Simulation summary

Within PBEsol, rhombohedral scandium indium oxide (ScIn$_3$O$_6$) (R3) (remark: doubtful) is found to have a direction-averaged hole mass m$_h$ (harmonic mean) of 1.998 m_e.

Within r2SCAN, Pb6TeS2Se3 (Cm) (remark: doubtful) is found to have a direction-averaged hole mass m$_h$ (harmonic mean) of 0.380 m_e.

Within PBE+D3(BJ), a sheet of W3MoS7Te (Cm) (1 layer) is found to have a direction-averaged hole mass m$_h$ (harmonic mean) of 0.517 m_e.

monoclinic scandium indium nitride (Sc$_5$InN$_6$) (C2/m) was studied in LDA (remark: doubtful: the gap is so narrow that the bands may be inverted), where its direction-averaged hole mass m$_h$ (harmonic mean) equals 0.388 m_e.

trigonal magnesium tin bromide (MgSn$_2$Br$_6$) (P$\bar{3}$1m) was studied in LDA+SOC, where its direction-averaged hole mass m$_h$ (harmonic mean) equals 0.491 m_e.

A 2D sheet of monoclinic W$_3$S$_4$Se$_2$ (Cm) (2-layer-thick film) was studied in rev-vdW-DF2, where its direction-averaged hole mass m$_h$ (harmonic mean) equals 1.251 m_e.

tetragonal Sc$_2$AsPO$_8$ (I$\bar{4}$m2) was studied in PBEsol, where its direction-averaged hole mass m$_h$ (harmonic mean) equals 3.043 m_e, its polycrystalline shear modulus in the Voigt-Reuss-Hill approximation equals 75.59 GPa, its VRH Young's modulus equals 195.9 GPa, its highest Gamma-point phonon wavenumber of the calculated cell equals 1029 cm⁻¹, its E$_{mix}$ (ref. ScPO$_4$ and ScAsO$_4$, both I41/amd) equals 6.302 meV per atom and its Hill-averaged Poisson ratio equals 0.296.

Within LDA, orthorhombic cadmium zinc telluride (Cd$_4$ZnTe$_5$) (Imm2) is found to have a direction-averaged hole mass m$_h$ (harmonic mean) of 0.132 m_e.

Within PBEsol, orthorhombic InAl$_2$As$_2$Sb (Imm2) is found to have a direction-averaged hole mass m$_h$ (harmonic mean) of 0.120 m_e.

monoclinic lithium bismuth niobium oxide (Li$_2$BiNbO$_6$) (C2/m) was studied in PBEsol (remark: doubtful), where its direction-averaged hole mass m$_h$ (harmonic mean) equals 2.297 m_e.

rhombohedral Pb$_2$SnSiO$_6$ (R$\bar{3}$) was studied in PW91, where its direction-averaged hole mass m$_h$ (harmonic mean) equals 0.725 m_e.

Within r2SCAN, monoclinic gallium scandium aluminum oxide (GaScAl$_2$O$_6$) (P2$_1$/c) is found to have a direction-averaged hole mass m$_h$ (harmonic mean) of 1.457 m_e.

monoclinic Ga$_3$Al$_2$PAs$_4$ (Cm) was studied in PBE, where its direction-averaged hole mass m$_h$ (harmonic mean) equals 0.153 m_e.

tetragonal strontium hafnium zirconium sulfide (Sr$_2$HfZrS$_6$) (I4/m) was studied in BLYP (remark: doubtful), where its direction-averaged hole mass m$_h$ (harmonic mean) equals 0.313 m_e.

Within PBE, Ag3InBi2O6 (C2/m) is found to have a direction-averaged hole mass m$_h$ (harmonic mean) of 1.649 m_e and a highest Gamma-point phonon wavenumber of the calculated cell of 532.8 cm⁻¹.

rhombohedral BiSbSeTe$_2$ (R3m) was studied in PBE+D3 (remark: doubtful: the gap is so narrow that the bands may be inverted), where its direction-averaged hole mass m$_h$ (harmonic mean) equals 0.085 m_e.

Within LDA, a 2D sheet of monoclinic In$_5$GaSe$_5$S (Cm) (2-layer-thick film) is found to have a direction-averaged hole mass m$_h$ (harmonic mean) of 2.255 m_e.

Within LDA, trigonal KNa$_3$Te$_2$O$_6$ (P$\bar{3}$) is found to have a direction-averaged hole mass m$_h$ (harmonic mean) of 1.663 m_e.

Within LDA, triclinic Ba$_4$Se$_3$S$_5$ (P1) is found to have a direction-averaged hole mass m$_h$ (harmonic mean) of 1.258 m_e, a polycrystalline shear modulus in the Voigt-Reuss-Hill approximation of 12.88 GPa, a VRH Young's modulus of 35.13 GPa, a highest Gamma-point phonon wavenumber of the calculated cell of 440.3 cm⁻¹, an E$_{mix}$ (ref. BaSe$_2$ and BaS$_2$, both C2/c) of 15.34 meV per atom and a Hill-averaged Poisson ratio of 0.363.

A 2D sheet of monoclinic H$_4$SnN$_2$F$_2$ (C2/m) (1-layer slab) was studied in r2SCAN (remark: doubtful), where its direction-averaged hole mass m$_h$ (harmonic mean) equals 0.844 m_e.

Al4AsP3 (P-43m) was studied in PBEsol, where its direction-averaged hole mass m$_h$ (harmonic mean) equals 0.309 m_e, its polycrystalline shear modulus in the Voigt-Reuss-Hill approximation equals 44.33 GPa, its VRH Young's modulus equals 112.9 GPa, its highest Gamma-point phonon wavenumber of the calculated cell equals 423.9 cm⁻¹, its E$_{mix}$ (ref. AlAs and AlP, both F$\bar{4}$3m) equals 5.386 meV per atom and its Hill-averaged Poisson ratio equals 0.274.

Within PBE+D3(BJ), monoclinic BiSb$_3$Se$_3$Te$_3$ (Pm) (remark: doubtful: the gap is so narrow that the bands may be inverted) is found to have a direction-averaged hole mass m$_h$ (harmonic mean) of 0.281 m_e.

Within AM05, Al3Ga3As4Sb2 (Cm) is found to have a direction-averaged hole mass m$_h$ (harmonic mean) of 0.132 m_e and an E$_{mix}$ (ref. Ga$_3$As$_2$Sb and Al$_3$As$_2$Sb, both Imm2) of 3.371 meV per atom.

A 2D sheet of hexagonal tin oxide (SnO$_2$) (P6$_3$mc) (5-layer-thick film) was studied in rev-vdW-DF2 (remark: doubtful), where its direction-averaged hole mass m$_h$ (harmonic mean) equals 7.099 m_e.